Calculated properties

- In2Al3PAs4 (0 1 0) surface (space group Imm2, #44), 6.2 Å slab: PET-OMAD-S+D3(BJ) (machine-learned potential) surface energy 1.0 J/m2
- CoAl3 (1 1 0) surface (space group P4/mmm, #123), 3.9 Å slab: LDA work function 4.6 eV